Within PBEsol, BaMgTe2O7 [#40] (+1.5% uniaxial strain along [100]) is found to have a computed band gap of 2.04 eV. InGaAlN3 [#156] was studied in PET-MAD-S 1.6 (machine-learned potential), where its V/N equals 12.4 Å³ per atom.